Calculated properties

r²SCAN+D3(BJ) run on ZrReSe4 (P-1), neutral Se interstitial (Se_i), 36-atom supercell, elemental reference states finished: formation energy E_f = 1.60 eV
GAM run on TiCrCo2 (P4/mmm), neutral Ti vacancy (V_Ti), 32-atom supercell, elemental reference states (remark: doubtful: it includes the strain energy of another functional's geometry) finished: formation energy E_f = 4.77 eV